Simulation summary

MACE-MPA-0 (machine-learned potential) run on SnGe2O4 (space group Pmc21) finished: Voigt–Reuss–Hill shear modulus = 25.75 GPa, modulus of elasticity (Hill average) = 68.03 GPa, Poisson's ratio (Voigt–Reuss–Hill average) = 0.321, v_L (polycrystal) = 4.253 km/s, S-wave velocity of the polycrystalline material = 2.184 km/s, Θ_D (elastic) = 299.2 K
HSE06 run on Sr2ZnH6 (space group I4/mmm) finished: calculated lowest direct band-gap energy E_dir = 3.656 eV
PBEsol run on Rb2ScSbS4 (space group P2/m) finished: Θ_D (elastic) = 308.0 K
HSE06 run on Cu5PtNi2 (space group I4/mmm) finished: calculated band gap = 0.00 eV
PBEsol run on TaNbAu8Ag2 (space group P4/mmm), +1.5% uniaxial strain along [001] finished: volume = 16.9 Å3/atom
r2SCAN run on ordered Mg0.8Hg0.2Te (space group R-3m), P = 4 GPa finished: lattice constant a = 4.129 Å, c = 50.97 Å, theoretical density = 6.194 g/cc, mean nearest-neighbor separation = 2.919 Å, d_min(Hg–first shell) = 2.994 Å, maximum first-shell Hg–neighbour separation r_max = 2.994 Å
TPSS run on TiNb4C4 (space group I4/m), ε_[110] = -2%, uniaxial finished: mean density of states in a window of roughly ±0.2 eV centred on E_F = 0.452 states/eV per atom
TPSSh run on C2H4P4 (space group Cc) finished: calculated band gap = 1.85 eV
EV93 run on NbWMn2 (space group P4/mmm), P4/mmm order with 33% unlike pairs finished: mean density of states in a window of roughly ±0.4 eV centred on E_F = 1.098 states/eV per atom
r2SCAN run on Sr2Pt4Si3 (space group I-4m2) finished: mean density of states in a window of roughly ±0.2 eV centred on E_F = 0.552 states/eV per atom
LDA run on BeCuGaSe3 (space group Cc) (remark: doubtful: it includes the strain energy of another functional's geometry) finished: heat of formation = -0.55 eV per atom
PBEsol run on Ti2VMo2 (space group R-3m) finished: bulk modulus = 184 GPa